Simulation summary

## reactant complex of the gas-phase reaction MoH2Cp2 + Si(OCH3)(OSiH3)3 → MoH(CH3O)Cp2 + SiH(OSiH3)3, singlet; second reactant: a molecular model of a methoxy group; surface modeled: silica
ωB97X-D3(BJ) results
d(Mo–H) for the bond broken by the reaction: 1.67 Å
bond order (Mayer) of the Mo–H bond broken on going from reactants to products: 0.81
d(Si–O) for the bond broken by the reaction: 1.63 Å
bond order (Mayer) of the Si–O bond broken on going from reactants to products: 1.23
Mo-O bond distance (bond that forms during the reaction): 4.46 Å
Mayer bond order of the Mo–O bond formed in the reaction: 0.00

## gas-phase silylation MoHCp(CO)3 + Si2H6 → Mo(SiH3)Cp(CO)3 + SiH4
ωB97X-D3(BJ) results
Mo–H bond distance (reacting bond, first reactant): 1.70 Å
Mo–H Mayer bond order in the first reactant (reacting bond): 0.72
Hirshfeld stockholder charge of the first reactant's molybdenum atom: 0.30 e
reactive silicon–silicon bond length in the second reactant: 2.33 Å
Mayer bond index of the reacting Si–Si bond of the second reactant: 0.95
second reactant's Hirshfeld charge on the reaction-site silicon atom: 0.2 e